Calculated properties

- W-Ni compound WNi2 (Immm), ε_biax = -1% in the (001) plane: GGA-PBEsol (remark: without LO-TO splitting) highest phonon wavenumber at q = 0 (without LO–TO splitting) 278 1/cm
- InRb5C2O6F2 (Pm): GGA-PBEsol (remark: without LO-TO splitting) highest phonon wavenumber at q = 0 (without LO–TO splitting) 1451 1/cm
- Sr2CaLaIr (P4/mmm): BLYP (remark: without LO-TO splitting) highest phonon wavenumber at q = 0 (without LO–TO splitting) 150 1/cm
- YCd2SbO6 (R3), on the lattice of YCd2BiO6: HISS (remark: without LO-TO splitting) highest phonon wavenumber at q = 0 (without LO–TO splitting) 710 1/cm